Ga6PSb3As2 (space group C2) by GGA-PBEsol -> B0 60 GPa
PbCO2Cl (space group C2/m), Te_Cl, substituted fraction x = 1/8 by evGW0@r2SCAN -> calculated max. energy gap near EF 2.367 eV, calculated E_gap (HOMO-LUMO) 2.015 eV
ordered Sc0.25In0.25Al0.5N(010) surface (space group C2/m), 7.6 Å slab by r2SCAN meta-GGA -> calculated energy band gap 0.2 eV
SnSSe (space group R3m) by r2SCAN meta-GGA -> unit cell dimension a 7.566 Å, c-axis length 18.48 Å
Ta3Ir5 (space group Cmmm), Va_Ir^{×} (site 3 of 3), 32-atom supercell by HSE06 hybrid DFT -> density of states within about 0.4 eV of the Fermi energy 0.471 states/eV per atom
BaH2O7Cl2 (space group C2/c) by DD-PBE0 -> calculated max. energy gap near EF 9.606 eV, calculated E_gap (HOMO-LUMO) 9.606 eV
ordered Mg0.4Cd0.6S0.6Se0.4(100) surface (space group Imm2), 4.2 Å slab by r2SCAN meta-GGA -> specific surface energy 0.4 J m-2
Y2CuTe(100) surface (space group Cmcm), 8.1 Å slab by HSE06 hybrid DFT -> work function φ 3.3 eV
Ti2GaN MAX phase, Au_Ga, substituted fraction x = 1/8 by r2SCAN+SOC -> density of states within about 0.4 eV of the Fermi energy 0.416 states/eV per atom
Sc3Sn(111) surface (space group Pm-3m), 5.1 Å slab by rev-vdW-DF2 -> work function φ 3.9 eV
NaAlSnPbO6 (space group R3) by SevenNet-0 (machine-learned potential) -> cell volume per atom 12 A^3/atom
Sn3Cu2Ag (space group R-3c) by r2SCAN-L -> density of states within about 0.4 eV of the Fermi energy 0.358 states/eV per atom
V3WRu2, (010) film, about 13 Å thick ({110} on the underlying cubic axes), with Co for the outermost Ru by HSE06 hybrid DFT -> density of states within about 0.2 eV of the Fermi energy 0.371 states/eV per atom
B2CS (space group I-42d) by MACE-MPA-0+D3(BJ) (machine-learned potential) -> cell volume per atom 9 A^3/atom
RuGeSi (space group P4/nmm), (100) surface, 10.2 Å film by r2SCAN meta-GGA -> density of states within about 0.2 eV of the Fermi energy 0.330 states/eV per atom
Ca2CuN2 (space group I4/mmm), Cd_Cu, substituted fraction x = 1/9 by optB88-vdW -> density of states within about 0.4 eV of the Fermi energy 0.578 states/eV per atom
SnGeSi4 (space group P3m1), Va_Ge^{×} (next to 1 Ge and 3 Si), 36-atom supercell by HSE06 hybrid DFT -> density of states within about 0.4 eV of the Fermi energy 0.142 states/eV per atom
Y2Pt6P (space group C2/m), S substituting for P, 25% S by r2SCAN meta-GGA -> density of states within about 0.4 eV of the Fermi energy 0.378 states/eV per atom
ScIrRh6 (space group Fm-3m) by r2SCAN meta-GGA -> unit cell dimension a 7.683 Å
Hf2Zr2SSe7 (space group P3m1) by PBE0-1/3+SOC -> calculated max. energy gap near EF 1.984 eV, calculated E_gap (HOMO-LUMO) 1.984 eV
Ca3NiAl3Si2(10-10) surface (space group P-62m), 17.7 Å slab by HSE06 hybrid DFT (remark: doubtful: it includes the strain energy of another functional's geometry) -> specific surface energy 1.1 J m-2
Mn2IrRh2PtAlGa (space group I212121) by WC -> density of states within about 0.4 eV of the Fermi energy 0.392 states/eV per atom, degree of spin polarisation around EF 36.70 %, highest spin moment of any atom 3.549 μ_B
Zr3RuZn2 (space group P-3m1) by GGA-PBEsol -> Voigt–Reuss–Hill shear modulus 40.52 GPa, VRH-averaged elastic modulus E 110.8 GPa, elastic stiffness c11 208.5 GPa, elastic stiffness c12 121.8 GPa, elastic stiffness c13 95.12 GPa, elastic stiffness c33 217.9 GPa
Y3AlN (space group Cmcm), neutral Y vacancy (14-fold site), 30-atom cell, from the pure elements by DFT-LDA (remark: doubtful: it includes the strain energy of another functional's geometry) -> E_f 3.3 eV